Computed values

According to DFT-r2SCAN, orthorhombic MgPd₁₄Au [#38] has an EFG Vzz (Mg) of -0.24 ×10²¹ V/m², a (Vxx − Vyy)/Vzz at the Mg site of 0.78, a magnitude of CQ(Mg) of 1.17 MHz and a highest Mg NQR frequency of 0.320 MHz.
According to DFT-r2SCAN, SrTl2 [P63/mmc] has an EFG Vzz (Sr) of 0.47 ×10²¹ V/m², a (Vxx − Vyy)/Vzz at the Sr site of 0.00, a magnitude of CQ(Sr) of 3.44 MHz, a highest Sr NQR frequency of 0.573 MHz, an EFG Vzz (Tl) of 9.39 ×10²¹ V/m² and a (Vxx − Vyy)/Vzz at the Tl site of 0.00.
According to r2SCAN+U, Zn2Mn9O13 [P-1] has an EFG Vzz (Zn) of -1.81 ×10²¹ V/m², a (Vxx − Vyy)/Vzz at the Zn site of 0.81, a magnitude of CQ(Zn) of 5.35 MHz and a highest Zn NQR frequency of 1.46 MHz.
According to DFT-r2SCAN, monoclinic V₃CoRh₆ [#11] has an EFG Vzz (Co) of 0.77 ×10²¹ V/m², a (Vxx − Vyy)/Vzz at the Co site of 0.35, a magnitude of CQ(Co) of 7.84 MHz and a highest Co NQR frequency of 1.66 MHz.
At the DFT-r2SCAN level, monoclinic Ba₄Bi₃SbO₁₂ [#12] shows an EFG Vzz (Sb) of -1.16 ×10²¹ V/m², a (Vxx − Vyy)/Vzz at the Sb site of 0.08, a magnitude of CQ(Sb) of 15.2 MHz and a highest Sb NQR frequency of 4.56 MHz.
According to DFT-r2SCAN, monoclinic Ba₈CuAu₂ [#12] has an EFG Vzz (Cu) of -0.74 ×10²¹ V/m², a (Vxx − Vyy)/Vzz at the Cu site of 0.67, a magnitude of CQ(Cu) of 3.91 MHz and a highest Cu NQR frequency of 2.10 MHz.
According to DFT-r2SCAN, monoclinic Ag₅Zn₅Ga₂ [#12] has an EFG Vzz (Ga) of 1.17 ×10²¹ V/m², a (Vxx − Vyy)/Vzz at the Ga site of 0.89, a magnitude of CQ(Ga) of 4.85 MHz and a highest Ga NQR frequency of 2.73 MHz.
According to r2SCAN+rVV10, tetragonal LaYCu₂Bi₄ [#99] has an EFG Vzz (Cu) of 0.24 ×10²¹ V/m², a (Vxx − Vyy)/Vzz at the Cu site of 1, a magnitude of CQ(Cu) of 1.29 MHz and a highest Cu NQR frequency of 0.747 MHz.
At the DFT-r2SCAN level, orthorhombic LaNi₅B₂ [#71] shows an EFG Vzz (La) of -15.9 ×10²¹ V/m², a (Vxx − Vyy)/Vzz at the La site of 0.77, a magnitude of CQ(La) of 79.0 MHz, a highest La NQR frequency of 15.9 MHz, an EFG Vzz (B) of 0.32 ×10²¹ V/m² and a (Vxx − Vyy)/Vzz at the B site of 0.27.
According to r2SCAN+rVV10, triclinic C₈H₈Ag₂N₄O₅S [#2] has an EFG Vzz (S) of -1.27 ×10²¹ V/m², a (Vxx − Vyy)/Vzz at the S site of 0.29, a magnitude of CQ(S) of 2.13 MHz and a highest S NQR frequency of 1.08 MHz.
At the DFT-r2SCAN level, tetragonal VRh₂Pd [#123] shows an EFG Vzz (Pd) of -2.61 ×10²¹ V/m², a (Vxx − Vyy)/Vzz at the Pd site of 0.00, a magnitude of CQ(Pd) of 41.7 MHz and a highest Pd NQR frequency of 12.5 MHz.
According to DFT-r2SCAN, tetragonal SrPd₂SnBi [#129] has an EFG Vzz (Bi) of 14.6 ×10²¹ V/m², a (Vxx − Vyy)/Vzz at the Bi site of 0.00, a magnitude of CQ(Bi) of 149 MHz and a highest Bi NQR frequency of 24.8 MHz.
According to DFT-r2SCAN, orthorhombic Ti₃AlO [#63] has an EFG Vzz (Al) of 3.21 ×10²¹ V/m², a (Vxx − Vyy)/Vzz at the Al site of 0.45, a magnitude of CQ(Al) of 11.4 MHz, a highest Al NQR frequency of 3.29 MHz, an EFG Vzz (O) of -1.19 ×10²¹ V/m² and a (Vxx − Vyy)/Vzz at the O site of 0.08.
At the DFT-r2SCAN level, orthorhombic ScTi₅In₂ [#38] shows an EFG Vzz (Sc) of -0.95 ×10²¹ V/m², a (Vxx − Vyy)/Vzz at the Sc site of 0.42, a magnitude of CQ(Sc) of 5.05 MHz and a highest Sc NQR frequency of 1.06 MHz.
At the DFT-r2SCAN level, monoclinic La₂C₂Cl [#15] shows an EFG Vzz (La) of 5.91 ×10²¹ V/m², a (Vxx − Vyy)/Vzz at the La site of 0.94, a magnitude of CQ(La) of 29.4 MHz, a highest La NQR frequency of 5.70 MHz, an EFG Vzz (C) of -3.65 ×10²¹ V/m² and a (Vxx − Vyy)/Vzz at the C site of 0.82.
According to r2SCAN+rVV10, Eu2SeBr2 [P-3m1] has an EFG Vzz (Eu) of 2.32 ×10²¹ V/m², a (Vxx − Vyy)/Vzz at the Eu site of 0.00, a magnitude of CQ(Eu) of 50.7 MHz, a highest Eu NQR frequency of 15.2 MHz, an EFG Vzz (Se) of -1.31 ×10²¹ V/m² and a (Vxx − Vyy)/Vzz at the Se site of 0.00.
According to r2SCAN+rVV10, Cs5U2S4ICl8 [Immm] has an EFG Vzz (S) of 23.3 ×10²¹ V/m², a (Vxx − Vyy)/Vzz at the S site of 0.05, a magnitude of CQ(S) of 39.0 MHz, a highest S NQR frequency of 19.5 MHz, an EFG Vzz (I) of -0.68 ×10²¹ V/m² and a (Vxx − Vyy)/Vzz at the I site of 0.43.
According to DFT-r2SCAN, tetragonal ZrTiAgAu [#99] has an EFG Vzz (Zr) of 3.82 ×10²¹ V/m², a (Vxx − Vyy)/Vzz at the Zr site of 0.00, a magnitude of CQ(Zr) of 16.3 MHz, a highest Zr NQR frequency of 4.88 MHz, an EFG Vzz (Ti) of 1.74 ×10²¹ V/m² and a (Vxx − Vyy)/Vzz at the Ti site of 0.00.
According to DFT-r2SCAN, tetragonal Ba₂AgZn₃Sn₄ [#115] has an EFG Vzz (Ba) of 2.80 ×10²¹ V/m², a (Vxx − Vyy)/Vzz at the Ba site of 0.89, a magnitude of CQ(Ba) of 16.0 MHz, a highest Ba NQR frequency of 8.99 MHz, an EFG Vzz (Ag) of -2.88 ×10²¹ V/m² and a (Vxx − Vyy)/Vzz at the Ag site of 0.00.
At the DFT-r2SCAN level, rhombohedral La₂MgPtO₆ [#148] shows an EFG Vzz (La) of 11.5 ×10²¹ V/m², a (Vxx − Vyy)/Vzz at the La site of 0.00, a magnitude of CQ(La) of 57.2 MHz, a highest La NQR frequency of 12.3 MHz, an EFG Vzz (Mg) of 0.38 ×10²¹ V/m² and a (Vxx − Vyy)/Vzz at the Mg site of 0.00.
According to DFT-r2SCAN, orthorhombic Mg₅AgAu₆ [#71] has an EFG Vzz (Ag) of -0.23 ×10²¹ V/m² and a (Vxx − Vyy)/Vzz at the Ag site of 0.30.
According to DFT-r2SCAN, monoclinic TiVAl [#12] has an EFG Vzz (Ti) of -2.53 ×10²¹ V/m², a (Vxx − Vyy)/Vzz at the Ti site of 0.05, a magnitude of CQ(Ti) of 15.1 MHz, a highest Ti NQR frequency of 3.24 MHz, an EFG Vzz (V) of -2.34 ×10²¹ V/m² and a (Vxx − Vyy)/Vzz at the V site of 0.73.
According to DFT-r2SCAN, rhombohedral cesium beryllium borate fluoride (CsBe₂(BO₃)F₂) [#155] has an EFG Vzz (O) of 6.08 ×10²¹ V/m², a (Vxx − Vyy)/Vzz at the O site of 0.58, a magnitude of CQ(O) of 3.76 MHz, a highest O NQR frequency of 1.07 MHz, an EFG Vzz (F) of 5.52 ×10²¹ V/m² and a (Vxx − Vyy)/Vzz at the F site of 0.00.
At the DFT-r2SCAN level, triclinic AgScCr₂O₈·2H₂O [#2] shows an EFG Vzz (Cr) of -1.00 ×10²¹ V/m², a (Vxx − Vyy)/Vzz at the Cr site of 0.28, a magnitude of CQ(Cr) of 3.64 MHz and a highest Cr NQR frequency of 1.85 MHz.